Computed values

DFT-r2SCAN run on ordered HfGe0.5Si1.5 (I-4m2, No. 119) finished: formation energy per atom = -0.5 eV/atom
r²SCAN+D4 run on As4S4 (C2/c) finished: modulus of rigidity = 5 GPa, Young's modulus E = 14 GPa
DFT-HSE06 run on Al17Ba7CuSe32 (P1, No. 1) finished: calculated SOC-corrected band gap = 2.75 eV
r²SCAN+rVV10 run on AsS3 (P4132, No. 213) finished: V/N = 38 Å3/atom
r²SCAN+U+rVV10 run on AgCoO2 (P63/mmc) finished: V/N = 11 Å3/atom
DFT-HSE06 run on CaNaO4Sb (Pbcn, No. 60) finished: calculated direct band gap = 4.44 eV, calculated SOC-corrected band gap = 4.44 eV
r²SCAN+rVV10 run on Rb7S18Sc15 (R-3, No. 148) finished: V/N = 29 Å3/atom
r²SCAN+D4 run on LiBiO2(OH)2 (P21/c) finished: V/N = 9 Å3/atom
DFT-r2SCAN run on AgNbZn (Cmme, No. 67) finished: ρ_calc = 8.93 g/cm³, energy relative to competing phases = 101 meV atom⁻¹, E_coh per atom = 3.60 eV/atom, density of states at the Fermi energy = 0.66 per eV per atom
DFT-r2SCAN run on (11-26) MoN3Sm surface (R3c, No. 161) (remark: may be polar) finished: γ_surf = 1.5 J/m2
the study of adsorption in HSE06+D4 (starting from r²SCAN's structures) run on (102) Ga2P4SnZn surface (I-42m, No. 121), slab: large finished: energy of adsorption of hydrogen from D4-corrected HSE06 = -0.62 eV
DFT-r2SCAN run on B4Re3 (P63/mmc, No. 194) finished: formation energy per atom = -0.4 eV/atom